| Crystal | Case | Method | Distance between the central Si and the leaving N [Å] | Imaginary frequency magnitude [cm^-1] |
|---|---|---|---|---|
| fourth transition state in the aqueous cleavage of the Si-N bond of Si(NHSiH3)F2-NHSiH3 (a cluster model of silicon nitride) by F⁻ | 3 further explicit waters, etchant at 1 mol/L, associative path; at this point: Si-N breaks | B3LYP-D4/C-PCM | 2.563 | 107 |